Simulation summary

amorphous La39Sc34Hf27 oxynitride with 50% N / r2SCAN+rVV10 (remark: a learned potential made the glass) / density (d) 6.525 g/cm³ / tensile modulus 111 GPa / average cation CN 5.65 / mean bond distance 2.298 Å / formation energy -2.66 eV atom⁻¹